Simulation summary

* VCu3 in P63/mmc, on the lattice of VPd3: DFT-PBEsol elastic tensor component C13 22.79 GPa, elastic tensor component C33 123.6 GPa, elastic tensor component C44 29.87 GPa, largest single-site spin moment (m_max) 1.926 Bohr magnetons, νH 0.274, longitudinal sound velocity vl (polycrystalline) 3.883 km s⁻¹
* orthorhombic SnTe3 in Cmcm, No. 63: vdW-DF-cx (remark: doubtful: it relaxed to a cell whose proportions differ from the given one's by over 8%) volume per atom 30.8 A^3/atom
* monoclinic InGaAlSb3 in Cm, No. 8: SevenNet-0 (machine-learned potential) minimum optical phonon frequency ω_min at the Γ point (imaginary modes negative) 48.81 1/cm
* RuPt2Ni2Ga5 in P4mm: DFT-r2SCAN volume per atom 13.4 A^3/atom
* NaAu3HfTe4 in P-43m, +2.4% biaxial strain in the (001) plane: PET-MAD-S 1.6+D3(BJ) (machine-learned potential) volume per atom 30.7 A^3/atom
* monoclinic indium tantalate: DFT-r2SCAN incompressibility 190 GPa [lab value: bulk modulus 179 GPa (wolframite)]
* Mn4FeIr3 in I4/mmm: DFT-PBEsol incompressibility 250 GPa
* 4H-tin(IV) sulfide, pressure: 2 GPa: r2SCAN+D3(BJ) unit cell dimension a 3.632 Å, lattice parameter c 11.41 Å, mass density 4.658 g/cm3, nearest-neighbor distance averaged over all atoms 2.556 Å, shortest Sn–X distance (X in the first shell) 2.555 Å, longest Sn–X distance (X = first-shell neighbor) 2.557 Å [lab value: SnS2 (4H, P63mc) at ambient pressure: a = 3.645 Å; SnS2 (α) at ambient pressure: density 4.5 g/cm³]